DFT results

GaIn2AlTe2Se2 (C2) / PBEsol (remark: doubtful: the cell and its end members may not have kept one structure) / formation energy referenced to the C2 phases of In3GaTe2Se2 and Al3GaTe2Se2 60.51 meV/atom